Simulation summary

Task: estimate the r2SCAN meta-GGA result for the V_C-V_C associate in 4H-carborundum (polytype 4H, defect charge 0, C position with 4-fold Si coordination at 1.89 Å) (remark: such values missed their lab check).
Answer: initial-state contribution to the C 1s XPS binding-energy shift from the pristine crystal, averaged over 2 atoms 2.6 Å from the defect centre -0.03 eV, initial-state C 1s core-level shift ΔEB with respect to the perfect crystal for the atom at 2.7 Å from the defect centre 0.17 eV, initial-state C 1s core-level shift ΔEB with respect to the perfect crystal for the atom at 3.4 Å from the defect centre 0.34 eV, initial-state ΔEB(C 1s) w.r.t. perfect crystal (avg. of 2 atoms at r = 4.0 Å from defect center, lower-valued of 2 site types at this r) 0.16 eV, initial-state C 1s core-level binding energy shift relative to the pristine crystal, averaged over 2 atoms at 4.0 Å from the defect center (higher value of 2 inequivalent site types at that distance) 0.34 eV and initial-state C 1s core-level shift ΔEB with respect to the perfect crystal for the atom at 4.6 Å from the defect centre 0.13 eV